r2SCAN + T-matrix and Boltzmann transport predicts that P on Si's site in 3C-SiC [F-43m] (charge +1, no free-carrier scattering, 1e20 defects/cm³, 300 K, relaxation-time approximation) (remark: this method missed its lab check on dopants that give free carriers; the defect's scattering is probably a little low) has an upper cutoff frequency for 50% of the cumulative phonon thermal conductivity of 5.2 THz and a phonon mean free path at 50% cumulative thermal conductivity of 620 nm.